According to DFT (r2SCAN), Pt2In3 [P-3m1] has a density of 12.13 g/cm3, an energy relative to competing phases of 14 meV per atom, a cohesive energy of 4.31 eV atom⁻¹ and a D(EF) of 0.20 per eV per atom.
According to DFT (r2SCAN), Fe3GaGe2 [P6/mmm] has a density of 7.29 g/cm3, an energy relative to competing phases of 1 meV per atom, a cohesive energy of 4.18 eV atom⁻¹ and a D(EF) of 0.30 per eV per atom.